Simulation summary

formula	system	method	remark	result
the gas-phase ligand exchange GaF3 + BH3 → GaHF2 + BH2F	-	transition-state theory with Eckart tunneling on PBE0-D3(BJ)//ωB97X-D3(BJ)	not checked against measurements; in ωB97M-V at 300 °C it's limited by collisions, so only an upper bound; overstated, as the saddle lies below the reactants	common logarithm of the high-pressure limiting rate coefficient in cm³ molecule⁻¹ s⁻¹ at 100 °C -9.2; common logarithm of the high-pressure limiting rate coefficient in cm³ molecule⁻¹ s⁻¹ at 200 °C -9.2; common logarithm of the high-pressure limiting rate coefficient in cm³ molecule⁻¹ s⁻¹ at 300 °C -9.1; common logarithm of the high-pressure limiting rate coefficient in cm³ molecule⁻¹ s⁻¹ at 400 °C -9.1
gas-phase reaction HfCl4 + SiH(NH2)3 → HfHCl3 + SiCl(NH2)3	second reactant: a molecular model of a hydride on nitride; surface modeled: silicon nitride	transition-state theory with Eckart tunneling on CCSD(T)//ωB97X-D3(BJ)	not checked against measurements; in ωB97M-V at 300 °C it's limited by the products' separation, so only an upper bound; the pair has a much lower bound form, so the molecule may stay on the site instead; another of the model's groups binds in the highest saddle, which may lie too low; a lower saddle may exist; overstated, as the saddle lies below the reactants; the pair may be trapped as a complex; its basis overbinds saddles with such heavy atoms, so the barrier is probably too low	common logarithm of the high-pressure limiting rate coefficient in cm³ molecule⁻¹ s⁻¹ at 100 °C -21.0; common logarithm of the high-pressure limiting rate coefficient in cm³ molecule⁻¹ s⁻¹ at 200 °C -18.3; common logarithm of the high-pressure limiting rate coefficient in cm³ molecule⁻¹ s⁻¹ at 300 °C -16.7; common logarithm of the high-pressure limiting rate coefficient in cm³ molecule⁻¹ s⁻¹ at 400 °C -16.0
gas-phase protolysis Pt(CH3)2(cod) + CH3OH → Pt(CH3O)(CH3)(cod) + CH4	cod: 1,5-cyclooctadiene	transition-state theory with Eckart tunneling on r²SCAN-D4//ωB97X-D3(BJ)	the same calculation in ωB97M-V missed its lab check on rates	common logarithm of the high-pressure limiting rate coefficient in cm³ molecule⁻¹ s⁻¹ at 100 °C -29.6; common logarithm of the high-pressure limiting rate coefficient in cm³ molecule⁻¹ s⁻¹ at 200 °C -26.6; common logarithm of the high-pressure limiting rate coefficient in cm³ molecule⁻¹ s⁻¹ at 300 °C -24.6; common logarithm of the high-pressure limiting rate coefficient in cm³ molecule⁻¹ s⁻¹ at 400 °C -23.1
gas-phase conversion of SiHCl3 to SiHCl2NHN(CH3)2 via protonolysis by (CH3)2NNH2 with release of HCl	-	transition-state theory with Eckart tunneling on r²SCAN-D4//ωB97X-D3(BJ)	the same calculation in ωB97M-V missed its lab check on rates	common logarithm of the high-pressure limiting rate coefficient in cm³ molecule⁻¹ s⁻¹ at 100 °C -21.5; common logarithm of the high-pressure limiting rate coefficient in cm³ molecule⁻¹ s⁻¹ at 200 °C -20.2; common logarithm of the high-pressure limiting rate coefficient in cm³ molecule⁻¹ s⁻¹ at 300 °C -19.4; common logarithm of the high-pressure limiting rate coefficient in cm³ molecule⁻¹ s⁻¹ at 400 °C -18.7
the gas-phase ligand exchange SiH(N(CH3)2)3 + AlH3 → SiH2(N(CH3)2)2 + AlH2(N(CH3)2)	-	transition-state theory with Eckart tunneling on r²SCAN-D4//ωB97X-D3(BJ)	not checked against measurements; overstated, as the saddle lies below the reactants	common logarithm of the high-pressure limiting rate coefficient in cm³ molecule⁻¹ s⁻¹ at 100 °C -9.4; common logarithm of the high-pressure limiting rate coefficient in cm³ molecule⁻¹ s⁻¹ at 200 °C -9.4; common logarithm of the high-pressure limiting rate coefficient in cm³ molecule⁻¹ s⁻¹ at 300 °C -9.8; common logarithm of the high-pressure limiting rate coefficient in cm³ molecule⁻¹ s⁻¹ at 400 °C -10.4
homogeneous gas reaction in which PtCl2(CO)2 and SiH2Cl2 swap ligands to yield PtHCl(CO)2 and SiHCl3	-	transition-state theory with Eckart tunneling on CCSD(T)//ωB97X-D3(BJ)	not checked against measurements; its basis overbinds saddles with such heavy atoms, so the barrier is probably too low	common logarithm of the high-pressure limiting rate coefficient in cm³ molecule⁻¹ s⁻¹ at 100 °C -30.3; common logarithm of the high-pressure limiting rate coefficient in cm³ molecule⁻¹ s⁻¹ at 200 °C -27.1; common logarithm of the high-pressure limiting rate coefficient in cm³ molecule⁻¹ s⁻¹ at 300 °C -25.0; common logarithm of the high-pressure limiting rate coefficient in cm³ molecule⁻¹ s⁻¹ at 400 °C -23.5
vapor-phase conversion of ZnCl<sub>2</sub> and SiCl<sub>3</sub> into ZnCl and SiCl<sub>4</sub> by an abstraction mechanism	-	transition-state theory with Eckart tunneling on PBE0-D3(BJ)//ωB97X-D3(BJ)	-	common logarithm of the high-pressure limiting rate coefficient in cm³ molecule⁻¹ s⁻¹ at 100 °C -15.0; common logarithm of the high-pressure limiting rate coefficient in cm³ molecule⁻¹ s⁻¹ at 200 °C -14.7; common logarithm of the high-pressure limiting rate coefficient in cm³ molecule⁻¹ s⁻¹ at 300 °C -14.5; common logarithm of the high-pressure limiting rate coefficient in cm³ molecule⁻¹ s⁻¹ at 400 °C -14.4
gas-phase protolysis CoCp(CO)2 + N2H4 → Co(NH2NH)(CO)2 + CpH	-	transition-state theory with Eckart tunneling on PBE0-D3(BJ)//ωB97X-D3(BJ)	the same calculation in ωB97M-V missed its lab check on rates	common logarithm of the high-pressure limiting rate coefficient in cm³ molecule⁻¹ s⁻¹ at 100 °C -33.1; common logarithm of the high-pressure limiting rate coefficient in cm³ molecule⁻¹ s⁻¹ at 200 °C -29.3; common logarithm of the high-pressure limiting rate coefficient in cm³ molecule⁻¹ s⁻¹ at 300 °C -26.7; common logarithm of the high-pressure limiting rate coefficient in cm³ molecule⁻¹ s⁻¹ at 400 °C -24.9
oxidative addition reaction Pt(CH<sub>3</sub>)<sub>2</sub>(CO)<sub>2</sub> + NH<sub>3</sub> → PtH(CH<sub>3</sub>)<sub>2</sub>(NH<sub>2</sub>)(CO)<sub>2</sub> in the gas phase	-	transition-state theory with Eckart tunneling on ωB97M-V//ωB97X-D3(BJ)	this method missed its lab check on rates; may be far slower at low pressure	common logarithm of the high-pressure limiting rate coefficient in cm³ molecule⁻¹ s⁻¹ at 100 °C -52.5; common logarithm of the high-pressure limiting rate coefficient in cm³ molecule⁻¹ s⁻¹ at 200 °C -44.3; common logarithm of the high-pressure limiting rate coefficient in cm³ molecule⁻¹ s⁻¹ at 300 °C -38.9; common logarithm of the high-pressure limiting rate coefficient in cm³ molecule⁻¹ s⁻¹ at 400 °C -35.0
gas-phase reaction HN(CH3)2 + cyclo[NHSiH2NHSiH2] → CH3N(CH3)SiH2NHSiH2NH2	second reactant: a molecular model of a silazane ring of two Si; surface modeled: silicon nitride	transition-state theory with Eckart tunneling on PW6B95-D3(BJ)//ωB97X-D3(BJ)	not checked against measurements; a structure keeps a stray imaginary mode	common logarithm of the high-pressure limiting rate coefficient in cm³ molecule⁻¹ s⁻¹ at 100 °C -20.7; common logarithm of the high-pressure limiting rate coefficient in cm³ molecule⁻¹ s⁻¹ at 200 °C -19.4; common logarithm of the high-pressure limiting rate coefficient in cm³ molecule⁻¹ s⁻¹ at 300 °C -18.5; common logarithm of the high-pressure limiting rate coefficient in cm³ molecule⁻¹ s⁻¹ at 400 °C -17.8
the gas-phase abstraction CuI + H → Cu + HI	-	transition-state theory with Eckart tunneling on ωB97M-V//ωB97X-D3(BJ)	not checked against measurements; in ωB97M-V at 300 °C it's limited by collisions, so only an upper bound; overstated, as the saddle lies below the reactants; the pair may be trapped as a complex	common logarithm of the high-pressure limiting rate coefficient in cm³ molecule⁻¹ s⁻¹ at 100 °C -8.7; common logarithm of the high-pressure limiting rate coefficient in cm³ molecule⁻¹ s⁻¹ at 200 °C -8.6; common logarithm of the high-pressure limiting rate coefficient in cm³ molecule⁻¹ s⁻¹ at 300 °C -8.6; common logarithm of the high-pressure limiting rate coefficient in cm³ molecule⁻¹ s⁻¹ at 400 °C -8.7
gas-phase conversion of RhCl3 to Rh(HCOO)Cl2 via protonolysis by HCOOH with release of HCl	-	transition-state theory with Eckart tunneling on PW6B95-D3(BJ)//ωB97X-D3(BJ)	the same calculation in ωB97M-V missed its lab check on rates; a ground state's spin is unsure; needs a change of spin, so may be far slower; overstated, as the saddle lies below the reactants	log10 k (k in cm³ molecule⁻¹ s⁻¹, 100 °C, singlet path, high-pressure limit) -13.4; log10 k (k in cm³ molecule⁻¹ s⁻¹, 200 °C, singlet path, high-pressure limit) -13.6; log10 k (k in cm³ molecule⁻¹ s⁻¹, 300 °C, singlet path, high-pressure limit) -13.8; log10 k (k in cm³ molecule⁻¹ s⁻¹, 400 °C, singlet path, high-pressure limit) -13.8
gas-phase reaction Ru(C2H5)Cp(CO) + Si(CH3)(OSiH3)3 → Ru(Si(OSiH3)3)(C2H5)(CH3)Cp(CO)	second reactant: a molecular model of a methyl; surface modeled: a low-k organosilicate	transition-state theory with Eckart tunneling on ωB97M-V//ωB97X-D3(BJ)	not checked against measurements; another of the model's groups binds in the highest saddle, which may lie too low; part of the path wasn't followed, so the barrier may be higher	common logarithm of the high-pressure limiting rate coefficient in cm³ molecule⁻¹ s⁻¹ at 100 °C -27.0; common logarithm of the high-pressure limiting rate coefficient in cm³ molecule⁻¹ s⁻¹ at 200 °C -25.0; common logarithm of the high-pressure limiting rate coefficient in cm³ molecule⁻¹ s⁻¹ at 300 °C -23.6; common logarithm of the high-pressure limiting rate coefficient in cm³ molecule⁻¹ s⁻¹ at 400 °C -22.6
gas-phase abstraction Ru(EtCp)2 + CH3 → Ru(cyclo[C(CHCH3)CHCHCHCH])(EtCp) + CH4	-	transition-state theory with Eckart tunneling on r²SCAN-D4//ωB97X-D3(BJ)	not checked against measurements	common logarithm of the high-pressure limiting rate coefficient in cm³ molecule⁻¹ s⁻¹ at 100 °C -16.3; common logarithm of the high-pressure limiting rate coefficient in cm³ molecule⁻¹ s⁻¹ at 200 °C -15.7; common logarithm of the high-pressure limiting rate coefficient in cm³ molecule⁻¹ s⁻¹ at 300 °C -15.2; common logarithm of the high-pressure limiting rate coefficient in cm³ molecule⁻¹ s⁻¹ at 400 °C -14.8
gas-phase oxidative addition NbCp(CO)3 + H2 → NbH2Cp(CO)3	-	transition-state theory with Eckart tunneling on r²SCAN-D4//ωB97X-D3(BJ)	the same calculation in ωB97M-V missed its lab check on rates; in ωB97M-V at 300 °C it's limited by collisions, so only an upper bound; overstated, as the saddle lies below the reactants; may be far slower at low pressure	common logarithm of the high-pressure limiting rate coefficient in cm³ molecule⁻¹ s⁻¹ at 100 °C -8.8; common logarithm of the high-pressure limiting rate coefficient in cm³ molecule⁻¹ s⁻¹ at 200 °C -8.8; common logarithm of the high-pressure limiting rate coefficient in cm³ molecule⁻¹ s⁻¹ at 300 °C -8.7; common logarithm of the high-pressure limiting rate coefficient in cm³ molecule⁻¹ s⁻¹ at 400 °C -8.8
gas-phase oxidative addition Rh(C2H4)(acac) + H2O → RhH(C2H4)(acac)(OH)	acac: acetylacetonate	transition-state theory with Eckart tunneling on PBE0-D3(BJ)//ωB97X-D3(BJ)	the same calculation in ωB97M-V missed its lab check on rates; may be far slower at low pressure	common logarithm of the high-pressure limiting rate coefficient in cm³ molecule⁻¹ s⁻¹ at 100 °C -15.4; common logarithm of the high-pressure limiting rate coefficient in cm³ molecule⁻¹ s⁻¹ at 200 °C -15.1; common logarithm of the high-pressure limiting rate coefficient in cm³ molecule⁻¹ s⁻¹ at 300 °C -14.8; common logarithm of the high-pressure limiting rate coefficient in cm³ molecule⁻¹ s⁻¹ at 400 °C -14.6